First-principles data

Compound, Symmetry, Theory, Result, experimental value
ZnNiBa₂, #160, r²SCAN+rVV10, volume per atom 34.7 A^3/atom, -
Cu2ZnGeSe4, I-4, DFT (PBEsol), E_f -0.34 eV per atom, -
α-AlF₃, #167, DFT (r2SCAN), E_f -3.90 eV per atom, formation enthalpy -1504 kJ/mol (298 K)
Ta₂ZrTiSi₂, #107, DFT (PBEsol), second-order elastic constant C33 341.3 GPa; second-order elastic constant C44 74.91 GPa; Hill-averaged Poisson ratio 0.350, -
AlPS₂Te₂, #1, PET-OMAD-S (machine-learned potential), bulk modulus B0 19 GPa, -
Zn₂Cd₂SeTe₃, #160, PET-OMAD-S (machine-learned potential), second-order elastic constant C44 16.16 GPa; Hill-averaged Poisson ratio 0.329; longitudinal wave velocity of the polycrystalline aggregate 3.481 km/s; transverse acoustic velocity vT in polycrystalline form 1.758 km/s; Debye temperature derived from elastic moduli 189.7 K, -
MgTaRuIr, F-43m, DFT (PBEsol), E_f -0.51 eV per atom, -
TiSe, Pm-3m, PBEsol+DMFT, largest long-lived d-shell local moment in the paramagnetic state 0.119 μ_B; maximum instantaneous local moment of a d shell 1.545 μ_B; QP mass enhancement 1.242, -